Calculated properties

When Ga1 In6 P7 (R3, rhombohedral) is calculated with SevenNet-l3i5+D3(BJ) (machine-learned potential), the average volume per atom is 25 Å^3/atom.